DFT results

beta-Si3N4 (space group P6_3/m, No. 176), P_N, charge 0, C1 but nearly Cs symmetry, atom: the defect's P, with 3 Si as neighbours | HSE06 at r²SCAN's lattice | Einstein frequency along the stiffest axis (all other atoms fixed): 570 cm-1